DFT results

Crystal, Space group, Functional, Remark, Energy of mixing from PbB2Se4 and PbB2S4 in the I422 structure [meV/atom]
PbB2Se3S, C2, hybrid DFT (HSE06), doubtful: it includes the strain energy of another functional's geometry, 2.996
PbB2Se2S2, C2, WC, -, 4.764